DFT results

We ran DFT-r2SCAN on orthorhombic YCoC2 (Amm2, #38) and found that its density is 5.98 g/cm³, its energy above competing phases is 5 meV/atom, its cohesive energy is 6.40 eV/atom and its states at Fermi level is 0.35 per eV per atom. When monoclinic ScGeTe3 (P2_1/m, #11) is calculated with r²SCAN+D4, the density is 5.55 g/cm³, the energy above competing phases is 73 meV/atom and the states at Fermi level is 0.37 per eV per atom. When cubic SnH2F2 (Im-3m, #229) is calculated with r²SCAN+rVV10, the density is 2.58 g/cm³, the energy above competing phases is 196 meV/atom and the cohesive energy is 3.24 eV/atom. When orthorhombic MgV2Pt3Ge3 (Imm2, #44) is calculated with SCAN, the density is 10.23 g/cm³. When GeSi2N4 (P21/m) is calculated with DFT-r2SCAN, the density is 3.98 g/cm³, the energy above competing phases is 9 meV/atom and the cohesive energy is 5.51 eV/atom. When Na3Cu9Hf4Ti2O18 (C2) is calculated with DFT-r2SCAN, the density is 6.20 g/cm³, the energy above competing phases is 45 meV/atom and the cohesive energy is 5.68 eV/atom. As measured, Mg2SiO4 (Pnma) has a density of 3.2 g/cm³ (theoretical density). When rhombohedral Mg2SiO4 (R-3, #148) is calculated with DFT-r2SCAN, the density is 2.69 g/cm³, the energy above competing phases is 44 meV/atom and the cohesive energy is 5.81 eV/atom. When orthorhombic Rb2TiAs2 (Ibam, #72) is calculated with r²SCAN+rVV10, the density is 3.66 g/cm³, the energy above competing phases is -58 meV/atom and the cohesive energy is 3.34 eV/atom. When Ta9Fe21Al10 (P4/mmm) is calculated with DFT-r2SCAN, the density is 10.11 g/cm³, the energy above competing phases is 25 meV/atom, the cohesive energy is 5.39 eV/atom and the states at Fermi level is 0.16 per eV per atom. When trigonal WMo2O6 (P-31m, #162) is calculated with r²SCAN+U, the density is 7.72 g/cm³ and the energy above competing phases is 28 meV/atom. We ran DFT-r2SCAN on orthorhombic BaAu2SnTe4 (C222_1, #20) and found that its density is 6.87 g/cm³, its energy above competing phases is -11 meV/atom and its cohesive energy is 3.30 eV/atom. In the lab, Cu2Se (cubic, Fm-3m) shows a density of 6.749 g/cm³ (303 K). In the lab, Cu2Se (phase not stated) shows a cohesive energy of 3.34 eV per atom (heats of formation). When orthorhombic Cu2Se (Pca2_1, #29) is calculated with r²SCAN+rVV10, the density is 7.01 g/cm³, the energy above competing phases is 28 meV/atom and the cohesive energy is 3.78 eV/atom. We ran DFT-r2SCAN on orthorhombic Ta3Re (Immm, #71) and found that its density is 17.79 g/cm³, its energy above competing phases is 16 meV/atom, its cohesive energy is 8.15 eV/atom and its states at Fermi level is 0.65 per eV per atom. When rhombohedral InGe3SbTe5 (R3m, #160) is calculated with r²SCAN+rVV10, the density is 6.34 g/cm³, the energy above competing phases is 80 meV/atom and the cohesive energy is 3.11 eV/atom. We ran DFT-r2SCAN on trigonal CaOs2O6 (P-31m, #162) and found that its density is 7.39 g/cm³, its energy above competing phases is 3 meV/atom and its cohesive energy is 5.56 eV/atom. When cubic ScRh2In (Fm-3m, #225) is calculated with DFT-r2SCAN, the density is 9.30 g/cm³, the energy above competing phases is -45 meV/atom, the cohesive energy is 5.25 eV/atom and the states at Fermi level is 0.16 per eV per atom. When orthorhombic Y3GeSe2 (Immm, #71) is calculated with DFT-r2SCAN, the density is 5.59 g/cm³, the energy above competing phases is -8 meV/atom, the cohesive energy is 5.37 eV/atom and the states at Fermi level is 0.27 per eV per atom. We ran r²SCAN+U on triclinic Mg2CrNb2O8 (P-1, #2) and found that its density is 4.69 g/cm³. Experimentally, Bi2S3 (bismuthinite, stibnite type, Pnma) has a density of 6.8081 g/cm³ (299 K, X-ray diffraction). When monoclinic Bi2S3 (P2_1/m, #11) is calculated with r²SCAN+D4, the density is 6.02 g/cm³ and the energy above competing phases is 34 meV/atom. We ran r²SCAN+rVV10 on monoclinic ordered MoTe1.25Se0.75 (Pm, #6) and found that its density is 7.16 g/cm³, its cohesive energy is 4.17 eV/atom and its states at Fermi level is 0.216 per eV per atom. When RuIr2ZnGa2Ge2 (Pnn2) is calculated with DFT-r2SCAN, the density is 11.57 g/cm³, the energy above competing phases is 29 meV/atom and the cohesive energy is 4.81 eV/atom. We ran r²SCAN+U on trigonal V2Si2O7 (P-31m, #162) and found that its density is 3.32 g/cm³ and its energy above competing phases is 28 meV/atom. When Ca3Ta4N8 (R-3m) is calculated with DFT-r2SCAN, the density is 8.37 g/cm³, the energy above competing phases is 26 meV/atom, the cohesive energy is 6.49 eV/atom and the states at Fermi level is 0.21 per eV per atom. When trigonal Cs3NaW2O6S2 (P-3m1, #164) is calculated with DFT-r2SCAN, the density is 4.70 g/cm³ and the cohesive energy is 5.05 eV/atom. In experiments on Bi2O2(TeO3) (smirnite, Aem2), the density is 7.78 g/cm³ (specific gravity). We ran r²SCAN+rVV10 on monoclinic Bi2O2(TeO3) (C2, #5) and found that its density is 8.06 g/cm³, its energy above competing phases is 11 meV/atom and its cohesive energy is 4.05 eV/atom. When hexagonal Zr6Al5C9 (P6_3/mmc, #194) is calculated with r²SCAN+rVV10, the density is 5.36 g/cm³, the energy above competing phases is 32 meV/atom, the cohesive energy is 6.91 eV/atom and the states at Fermi level is 0.12 per eV per atom. When tetragonal BeB2O4 (I-42d, #122) is calculated with DFT-r2SCAN, the density is 3.42 g/cm³, the energy above competing phases is 124 meV/atom and the cohesive energy is 6.52 eV/atom. We ran r²SCAN+U on CoAl2BO6 (Pnma) and found that its density is 4.23 g/cm³ and its energy above competing phases is 45 meV/atom. In experiments on VOF3 (phase not stated), the density is 2.459 g/cm³ (293 K, pycnometry). When tetragonal VOF3 (I4_1/a, #88) is calculated with DFT-r2SCAN, the density is 3.10 g/cm³, the energy above competing phases is -28 meV/atom and the cohesive energy is 4.89 eV/atom. When tetragonal HfSbTe (P4/nmm, #129) is calculated with DFT-r2SCAN, the density is 9.42 g/cm³, the energy above competing phases is 210 meV/atom, the cohesive energy is 4.25 eV/atom and the states at Fermi level is 0.43 per eV per atom. We ran DFT-r2SCAN on rhombohedral Yb2Cu3Zn8Al6 (R-3m, #166) and found that its density is 6.91 g/cm³, its cohesive energy is 2.88 eV/atom and its states at Fermi level is 0.278 per eV per atom. We ran DFT-r2SCAN on cubic Mg2Zr6N7H (Fm-3m, #225) and found that its density is 6.17 g/cm³, its energy above competing phases is 64 meV/atom, its cohesive energy is 6.19 eV/atom and its states at Fermi level is 0.26 per eV per atom.